First-principles data

HSEsol predicts that Cu2GaVSe4 (I-4) (using the Cu2GaAlSe4 cell parameters) has a highest spin moment of any atom of 1.808 μB. PBE+U gives AgCoBiO4 (R-3) a highest spin moment of any atom of 2.640 μB. HSE03 gives CsVMo2O8 (P-3m1) a highest spin moment of any atom of 1.701 μB. TPSS predicts that Sr2RuTiO6 (P4/mmm) (under biaxial strain of +1.6% in the (001) plane) (remark: doubtful) has a highest spin moment of any atom of 0.536 μB. HSE06 predicts that MnV2RuO6 (R3) (remark: doubtful) has a highest spin moment of any atom of 4.143 μB. PBE+U gives NaAg4CrO4 (Pmmn) a highest spin moment of any atom of 2.890 μB. GGA-PBE predicts that ZrCr2Pd9 (I4/mmm) has a highest spin moment of any atom of 3.110 μB. GGA-PBE predicts that ZrCoSb (F-43m) (using the ZrCoBi cell parameters) has a highest spin moment of any atom of 0.000 μB.